Computed values

Calculations on gaseous Mo(EtCp)(CO)2(NO) (name: dicarbonyl(ethylcyclopentadienyl)(nitrosyl)molybdenum) with ωB97M-V//ωB97X-D3(BJ) (remark: not checked against measurements; the double hybrid and the other functionals disagree) yield a vertical ionization energy of 7.63 eV and an adiabatic ionization energy of 7.27 eV.

With PBEsol ΔSCF on r²SCAN+rVV10 geometries, we obtain for an Al atom (in C4H10AlO4; bonded to O and C, and to 2 O of the surface) of the adsorbed product of the step O-AlMe(OiPr)* + O3 → O-Al(OiPr)(CH2-OOOH)* (earlier: AlMe2(OiPr) monomer binds at O-H and loses Me as CH4) on α-cristobalite SiO2(101) with 4.9 single silanols per nm² (coverage 0.61 per nm²) (remark: its lab check passed, but had no case like this; its calibration, in a metal, may not carry over; the product may have lower forms) a core-level Al 2p3/2 binding energy (from the vacuum level of the adsorbate-free surface, calibrated to one measured line) of 79.55 eV.

Calculations on a surface O atom (bonded to 2 Al, and to Si of the adsorbate; accepting an H bond from O; 0.2 Å above the adsorbate-free surface's top heavy atom) beside the adsorbed product of the step O-SiMe2(NMe2)* + H2O → O-SiMe2(OH)* + HNMe2 (earlier: SiMe2(NMe2)2 binds at O-H and loses NMe2 as HNMe2) on hydroxylated α-Al2O3(0001) surface with 15.3 bridging OH groups per nm² (surface coverage 0.73 nm⁻²) with r²SCAN+rVV10 (remark: the product may have lower forms) yield a shortest bond length O-Al of 1.84 Å, a longest bond length O-Al of 2.05 Å, a bond length O-Si (to the adsorbate) of 1.65 Å and a hydrogen-bond length from H to its acceptor (accepted from O) of 2.26 Å.

With CCSD(T)//ωB97X-D3(BJ), we obtain for gaseous B(NH2)3 (name: triaminoborane) (remark: not checked against measurements) an adiabatic ionization energy of 9.08 eV.

With HISS, we obtain for oxygen vacancy (V_O) in amorphous indium gallium zinc oxide with In:Ga:Zn = 1:4:1 (EF at the CBM, referenced to ½O2) (remark: a learned potential made the glass; not checked against measurements) a standard deviation over samples of the lowest formation energy plus long-range migration barrier (charge +2) of 0.36 eV.

Calculations on a defect pair of N at a substitutional site and a H interstitial (N_C–H_i) in diamond (carbon) (lowest-energy configuration for each charge state) with HSE06 hybrid DFT yield a relaxation volume (charge 0) of 4.6 Å³, a slope of the formation energy with tensile biaxial strain in the (001) plane (charge 0) of -236 meV/%, a slope of the formation energy with tensile strain under uniaxial stress along [110] (charge 0, minimum over orientations) of -259 meV/% and a slope of the formation energy with tensile strain under uniaxial stress along [110] (charge 0, maximum over orientations) of 25 meV/%.

With scalar-relativistic PBE0, we obtain for the Ir–Pb pair (neutral atoms, isolated) (collision: head-on, energy: CM frame, electronic state: lowest found) (remark: not checked against measurements) a distance of closest approach (at 300 eV) of 1.049 Å, a distance of closest approach (at 1000 eV) of 0.797 Å and a distance of closest approach (at 3000 eV) of 0.599 Å.

Calculations on Ca3Ti2O7 (Ruddlesden-Popper) ((001) film at +2% biaxial strain, space group Cmc21, the ideal Ruddlesden-Popper cell's axes a ≤ b) with PBEsol on r²SCAN+rVV10 geometries (remark: not checked against measurements) yield a mean Born effective charge of Ca along a of 2.39 e, a mean Born effective charge of Ca along b of 2.39 e, a mean Born effective charge of Ca along c of 2.59 e, a mean Born effective charge of Ti along a of 6.23 e, a mean Born effective charge of Ti along b of 6.23 e and a mean Born effective charge of Ti along c of 5.72 e.

With r2SCAN meta-GGA, we obtain for As on Ge's site in rutile GeO2 (P42/mnm) (charge +1) a Bader charge of O (mean over 4 atoms 1.8 Å from the defect's centre) of -1.23 e, a Bader charge of O (mean over 2 atoms 1.9 Å from the defect's centre) of -1.24 e, a Bader charge of Ge (mean over 2 atoms 2.9 Å from the defect's centre) of 2.58 e, a Bader charge of O (mean over 4 atoms 3.3 Å from the defect's centre) of -1.29 e and a Bader charge of O (mean over 3 atoms 3.4 Å from the defect's centre) of -1.29 e.

With rev-vdW-DF2, we obtain for COH adsorbed on the N/Ti termination of TiN(100) (remark: this method missed its lab check) a formation energy (against CH4(g), H2O(g) and H2(g)) of 2.91 eV.

Calculations on a defect pair of a H interstitial and a H interstitial (H_i–H_i) in 4H-carborundum (4H polytype, charge -1, spin 1/2, about C1 symmetry, nucleus: C with 4 Si at 1.88 to 1.95 Å and 1 H at 2.10 Å, 2.1 Å from the atom with the most spin) with HSE06 hybrid DFT (remark: this charge is never the stable one) yield an isotropic ¹³C hyperfine coupling a of 23.3 MHz, an axial ¹³C hyperfine coupling b (A∥ = a + 2b) of 4.07 MHz, a net spin on the atom (in its Voronoi cell) of 0.037 electrons, a net s spin on the atom (in its PAW sphere) of 0.004 electrons and a net p spin on the atom (in its PAW sphere) of 0.018 electrons.

With CCSD(T)//ωB97X-D3(BJ), we obtain for the gas-phase dissociative electron attachment e⁻ + TiCpBr → TiCp + Br⁻ (remark: not checked against measurements; a ground state's spin is unsure) a thermochemical threshold energy at 0 K of 1.63 eV.

Calculations on a free-standing 0.8 nm thick (0001) film of MoP (P-6m2) (5 atomic layers, both faces Mo-terminated, with 5.5 Cl atoms/nm² adsorbed in an ordered layer on the top face, 300 K, current along [11-20]) with PBEsol on rescaled r²SCAN geometries (remark: not checked against measurements; the adsorbed atoms are so close that they probably repel and overlap) yield a ballistic conductance per width of 7.28 G₀/nm, a ballistic conductance per cross-sectional area of 0.715 ×10¹⁵ S/m², a ratio to the bulk's ballistic conductance per area of 1.14 and a ratio to the bulk's conductivity (at the same constant relaxation time) of 0.484.

With r2SCAN meta-GGA, we obtain for a Zn atom (bonded to 4 O; 3.05 Å from the defect) at interstitial H (charge +1; as a hydroxyl; nearest metals Zn at 2.5 Å, Zn at 2.6 Å, In at 2.8 Å, Zn at 2.9 Å and Zn at 3.0 Å) in amorphous In-Ga-Zn oxide (In:Ga:Zn = 2:1:2) (remark: not checked against measurements; a learned potential made the glass; without the cell's charged background, about 0.2 eV higher per unit of positive charge; with the core hole its sign may differ) an initial-state Zn 1s binding-energy shift (relative to its element's mean in the defect-free film) of 0.00 eV and an initial-state Zn 1s binding-energy shift (relative to the same atom without the defect) of 0.04 eV.

Calculations on CCCCC adsorption on Si-terminated MnP-type RhSi(011), axes ordered b < a < c with rev-vdW-DF2 yield a net Bader charge on the adsorbate of -2.24 e, a work function change on adsorption (one adsorbate per 1.58 nm²) of 0.11 eV and a highest harmonic wavenumber of the adsorbate of 1845 cm-1.

Calculations on Be-site vanadium in bromellite (beryllium monoxide) with r2SCAN meta-GGA yield a unpaired electrons (charge -3) of 4, a local moment on the V atom (charge +2, in its PAW sphere) of 0.95 μB, a local moment on the V atom (charge +1, in its PAW sphere) of 1.81 μB, a local moment on the V atom (charge 0, in its PAW sphere) of 2.53 μB, a local moment on the V atom (charge -1, in its PAW sphere) of 3.03 μB and a local moment on the V atom (charge -2, in its PAW sphere) of 3.23 μB.